- rhombohedral ordered Ga₀.₅Al₀.₅Sb [R3m], neutral Sb-site vacancy (V(Sb)) (next to 3 Al and 1 Ga), 28-atom cell: PBE+D3(BJ) (remark: doubtful) total magnetic moment per cell 0.500 μB, maximum spin magnetic moment on a single atom 0.168 μB
- rhombohedral LiAgTa₂O₆ [R32]: SevenNet-l3i5 (machine-learned potential) Debye characteristic temperature from elastic data 432.1 K